Simulation summary

A (001)-oriented surface of Ba4UN4 (C2/m) was studied in r2SCAN, where its work function equals 2.38 eV.
A (111)-oriented surface of tricopper arsenide (Pm-3m) was studied in r2SCAN, where its work function equals 4.68 eV.